Compound, System, Theory, Remark, Site-projected s spin magnetisation (PAW sphere) [electrons], on-site p spin magnetisation within the PAW radius [electrons], net spin of d character in the atom's projector augmented-wave sphere [electrons]
underdense amorphous InGaZnO4 of density 5.24 g/cm³, "In atom (neighbours O at 2.07, 2.15, 2.21, 2.22, 2.24 and 2.27 Å; nearest metal Ga at 3.04 Å; 3.03 Å from the defect) at interstitial H (charge 0; as H on metal; nearest metals Zn at 1.7 Å, Zn at 1.8 Å, In at 3.0 Å, Zn at 3.1 Å and Ga at 3.5 Å)", LAK on r2SCAN geometries, a learned potential made the glass; the structure isn't a minimum in HSE06; this form is never the stable one in HSE06, -0.001, -0.001, 0.000